DFT results

According to BEEF-vdW, Hf3GaC2 [P63/mmc, No. 194] has a V/N of 15.2 Å³ per atom.
At the r2SCAN level, Cu2ZnSiSe2Te2 [C2, No. 5] shows a bulk modulus of 63 GPa.